When imiterite (HgAg2S2) is calculated with HSE06, the calculated least direct gap is 1.46 eV. We ran HSE06 on chalcopyrite FeAgSe2 and found that its calculated least direct gap is 1.82 eV and its density is 5.42 g/cm³. We ran HSE06 on α-HfNI and found that its calculated least direct gap is 2.63 eV. We ran HSE06 on ordered PdTe0.5Se1.5 (space group P1, triclinic) and found that its calculated least direct gap is 1.08 eV. We ran HSE06 on ordered Ga0.2Al0.8As (space group P2_1, monoclinic) and found that its calculated least direct gap is 2.31 eV. When ordered Na0.25Li0.75Cl (space group R-3m, rhombohedral) is calculated with HSEsol, the calculated least direct gap is 7.21 eV, the density is 2.21 g/cm³ and the energy above competing phases is 12 meV/atom. We ran r2SCAN+rVV10 on CrNiO4 (space group Cmcm, orthorhombic) and found that its calculated least direct gap is 1.65 eV. We ran r2SCANh on Ga2CdGeN4 (space group Pmn2_1, orthorhombic) and found that its calculated least direct gap is 2.54 eV, its density is 6.52 g/cm³ and its energy above competing phases is 21 meV/atom.